Simulation summary

The reaction [C6H5O]* + MoCl5 → Cl* + [C6H5O]MoCl4 at a full inhibitor layer of phenol (bound by phenol → C6H5O* + ½ H2; 5.6 per nm²), less one molecule per cell, on clean TiN(100) (in-plane cell area 1.78 nm², pressure of the gas 10 Pa) was studied in transition-state theory on rev-vdW-DF2//r2SCAN+rVV10 (remark: not checked against measurements; each molecule is taken to wait as the bound ion; from a constrained structure, not a true saddle; its electronic state is in doubt; the adsorbed precursor is ionized, so this holds only at about one per cell; the top may be a constrained point on the way into the layer; with estimated vibrations), where its log10 of the net turnover frequency in s⁻¹ at 250 °C, neglecting competing reactions equals -9.8, its log10 of the net turnover frequency in s⁻¹ at 400 °C, neglecting competing reactions equals -6.5 and its log10 of the net turnover frequency in s⁻¹ at 550 °C, neglecting competing reactions equals -5.4.
The reaction C8H17S* + H* → OctSH at a full inhibitor layer of 1-octanethiol (bound by OctSH + OH* → C8H17S* + H2O; 4.2 per nm²) on amorphous HfO₂ film surface with an areal OH density of 6.7/nm² (in-plane cell area 1.19 nm²) was studied in transition-state theory on HSE06-D3(BJ)//r2SCAN+rVV10 (remark: r2SCAN+rVV10 missed its lab check on layers' densities and losses; one patch of a glass that a learned potential made; the loss may only thin the layer), where its log10 of the net turnover frequency in s⁻¹ at 150 °C, neglecting competing reactions equals 4.2, its log10 of the net turnover frequency in s⁻¹ at 250 °C, neglecting competing reactions equals 7.2, its log10 of the net turnover frequency in s⁻¹ at 350 °C, neglecting competing reactions equals 8.8 and its log10 of the net turnover frequency in s⁻¹ at 450 °C, neglecting competing reactions equals 9.6.
The reaction [C5H14NSi]* + Cu(hfac)2 → hfac* + [C5H14NSi]Cu(hfac)* (Cu(hfac)2 = bis(hexafluoroacetylacetonato)copper) at a full inhibitor layer of (dimethylamino)trimethylsilane (bound by SiMe3(NMe2) → SiC5H14N* + ½ H2; 1.9 per nm²) on bare Ru(0001) slab (in-plane cell area 1.57 nm², pressure of the gas 10 Pa) was studied in transition-state theory on optB88-vdW//r2SCAN+rVV10 (remark: not checked against measurements; from a constrained structure, not a true saddle; the adsorbed precursor is ionized, so this holds only at about one per cell; the product can fall back, so it assumes a further step that takes 1 s; with estimated vibrations), where its log10 of the net turnover frequency in s⁻¹ at 150 °C, neglecting competing reactions equals 2.6, its log10 of the net turnover frequency in s⁻¹ at 250 °C, neglecting competing reactions equals 1.6 and its log10 of the net turnover frequency in s⁻¹ at 350 °C, neglecting competing reactions equals -1.3.
Within transition-state theory on optB88-vdW//r2SCAN+rVV10, the reaction [C4H9O3P]H* + HfCl4 → [C4H9O3P]HfCl3* + HCl at a full inhibitor layer of butylphosphonic acid (bound by BuPO3H2 → PC4H10O3* + ½ H2; 5.2 per nm²), less one molecule per cell, on bare cubic TaN(100), distorted (1.54 nm² cell, gas at 10 Pa) (remark: not checked against measurements; from a constrained structure, not a true saddle; its electronic state is in doubt; the ideal slab's distortion is peculiar to this cell; the reference layer relaxed to a lower form; with estimated vibrations) is found to have a log10 of the net turnover frequency in s⁻¹ at 150 °C, neglecting competing reactions of -17.1, a log10 of the net turnover frequency in s⁻¹ at 250 °C, neglecting competing reactions of -14.0 and a log10 of the net turnover frequency in s⁻¹ at 350 °C, neglecting competing reactions of -11.9.
Within transition-state theory on HSE06-D3(BJ)//r2SCAN+rVV10, the reaction O-H* + Ru(tmm)(CO)3 → O-Ru(CO)3(tmm·H)* (Ru(tmm)(CO)3 = tricarbonyl(trimethylenemethane)ruthenium) at a full inhibitor layer of (tert-butyl)(dimethylamino)dimethylsilane (bound by SiMe2(tBu)(NMe2) + H* → SiC6H15* + C2H7N; 0.7 per nm²) on methylated a-SiO₂ (SiOCH model) with 2.8 Si-CH₃ and 1.4 OH per nm² (in-plane cell area 1.45 nm², pressure of the gas 10 Pa) (remark: not checked against measurements; one patch of a glass that a learned potential made; the product can fall back, so it assumes a further step that takes 1 s; the slab may have a lower form; with estimated vibrations) is found to have a log10 of the net turnover frequency in s⁻¹ at 150 °C, neglecting competing reactions of -18.7, a log10 of the net turnover frequency in s⁻¹ at 250 °C, neglecting competing reactions of -17.8 and a log10 of the net turnover frequency in s⁻¹ at 350 °C, neglecting competing reactions of -17.1.
The reaction [C4H9S]* + WCl5 → Cl* + [C4H9S]WCl4 at a full inhibitor layer of butanethiol (bound by BuSH → C4H9S* + ½ H2; 6.1 per nm²) on bare W(110) slab (in-plane cell area 1.48 nm², pressure of the gas 10 Pa) was studied in transition-state theory on r2SCAN+rVV10 (remark: not checked against measurements; a higher saddle may lie on the way; an inhibitor lifts off the surface, over an unknown barrier; from a constrained structure, not a true saddle; includes a rearrangement of the surface; the adsorbed precursor is ionized, so this holds only at about one per cell; the separated products may be too high; the top may be a constrained point on the way into the layer; with estimated vibrations), where its log10 of the net turnover frequency in s⁻¹ at 250 °C, neglecting competing reactions equals -15.0, its log10 of the net turnover frequency in s⁻¹ at 400 °C, neglecting competing reactions equals -11.8 and its log10 of the net turnover frequency in s⁻¹ at 550 °C, neglecting competing reactions equals -9.7.
Within transition-state theory on optB88-vdW//r2SCAN+rVV10, the reaction [C6H5N]H* + Hf(NMe2)4 → [C6H5N]Hf(NMe2)3* + HNMe2 (Hf(NMe2)4 = tetrakis(dimethylamido)hafnium) at a full inhibitor layer of aniline (bound by aniline → C6H6N* + ½ H2; 3.9 per nm²), less one molecule per cell, on Mo(110), with half a layer of O in threefold hollows (2×1) (1.82 nm² cell, gas at 10 Pa) (remark: not checked against measurements; from a constrained structure, not a true saddle; with estimated vibrations) is found to have a log10 of the net turnover frequency in s⁻¹ at 150 °C, neglecting competing reactions of -17.0, a log10 of the net turnover frequency in s⁻¹ at 250 °C, neglecting competing reactions of -15.2 and a log10 of the net turnover frequency in s⁻¹ at 350 °C, neglecting competing reactions of -13.9.
Within transition-state theory on HSE06-D3(BJ)//r2SCAN+rVV10, the reaction [C9H21NO3Si]H* + Hf(NMe2)4 → [C9H21NO3Si]Hf(NMe2)3* + HNMe2 (Hf(NMe2)4 = tetrakis(dimethylamido)hafnium) at a full inhibitor layer of (3-aminopropyl)triethoxysilane (bound by APTES → SiC9H22NO3* + H*; 1.7 per nm²) on a-Si₃N₄ surface bearing 4.3 NH₂ groups and 4.3 NH groups per nm² (in-plane cell area 1.16 nm², pressure of the gas 10 Pa) (remark: not checked against measurements; an unconfirmed saddle; its edge-sharing tetrahedra may be unusually reactive; one patch of a glass that a learned potential made; the reference layer relaxed to a lower form; the separated products may be too high; the slab has a lower form; with estimated vibrations) is found to have a log10 of the net turnover frequency in s⁻¹ at 150 °C, neglecting competing reactions of -6.7, a log10 of the net turnover frequency in s⁻¹ at 250 °C, neglecting competing reactions of -7.0 and a log10 of the net turnover frequency in s⁻¹ at 350 °C, neglecting competing reactions of -7.1.
The reaction O-H* + MoO2Cl2 → O-MoO2Cl* + HCl at a full inhibitor layer of (dimethylamino)dimethyl(3,3,3-trifluoropropyl)silane (bound by SiMe2(C2H4CF3)(NMe2) + H* → SiC5H10F3* + C2H7N; 1.8 per nm²), less one molecule per cell, on amorphous Al₂O₃ film surface with an areal OH density of 7.2/nm² (in-plane cell area 1.11 nm², pressure of the gas 10 Pa) was studied in transition-state theory on HSE06-D3(BJ)//r2SCAN+rVV10 (remark: not checked against measurements; one patch of a glass that a learned potential made; the slab has a lower form; with estimated vibrations), where its log10 of the net turnover frequency in s⁻¹ at 250 °C, neglecting competing reactions equals 4.1, its log10 of the net turnover frequency in s⁻¹ at 400 °C, neglecting competing reactions equals 4.1 and its log10 of the net turnover frequency in s⁻¹ at 550 °C, neglecting competing reactions equals 3.8.
The reaction C4H10O3P* → C4H9* + HO3P* at a full inhibitor layer of butylphosphonic acid (bound by BuPO3H2 → PC4H10O3* + ½ H2; 5.4 per nm²) on bare Cu(111) (1.48 nm² cell) was studied in transition-state theory on optB88-vdW//r2SCAN+rVV10 (remark: r2SCAN+rVV10 missed its lab check on layers' densities and losses; a higher saddle may lie on the way; a surface atom is also pulled from its site; faster ways of decomposing weren't searched; other bonds change too; the product can fall back, so it assumes a further step that takes 1 s; the products may lie far above their lowest places; with estimated vibrations), where its log10 of the net turnover frequency in s⁻¹ at 150 °C, neglecting competing reactions equals -28.3 and its log10 of the net turnover frequency in s⁻¹ at 250 °C, neglecting competing reactions equals -22.9.
Within transition-state theory on optB88-vdW//r2SCAN+rVV10, the reaction Ru(tmm)(CO)3 → Ru(tmm)(CO)2* + CO (Ru(tmm)(CO)3 = tricarbonyl(trimethylenemethane)ruthenium) at a full inhibitor layer of butanethiol (bound by BuSH + OH* → C4H9S* + H2O; 5.7 per nm²), less one molecule per cell, on native cobalt oxide, modelled as wurtzite CoO(0001) with 5.7 bridging OH/nm² (in-plane cell area 1.40 nm², pressure of the gas 10 Pa) (remark: not checked against measurements; a higher saddle may lie on the way; other bonds change too; this method nearly closes the oxide's gap; with estimated vibrations) is found to have a log10 of the net turnover frequency in s⁻¹ at 150 °C, neglecting competing reactions of -33.0, a log10 of the net turnover frequency in s⁻¹ at 250 °C, neglecting competing reactions of -26.8 and a log10 of the net turnover frequency in s⁻¹ at 350 °C, neglecting competing reactions of -22.6.